DFT results

r2SCAN+rVV10 predicts that Sr3Bi2O (No. 63) has a shear modulus G of 23 GPa and a Young modulus of 59 GPa. r2SCAN+rVV10 gives Dy6FeTe2 (P-62m) a shear modulus G of 36 GPa and a Young modulus of 90 GPa. r²SCAN gives Nb3GeC (No. 63) a shear modulus G of 111 GPa and a Young modulus of 285 GPa. r²SCAN predicts that Ni6O7 (No. 2) has a shear modulus G of 89 GPa and a Young modulus of 229 GPa.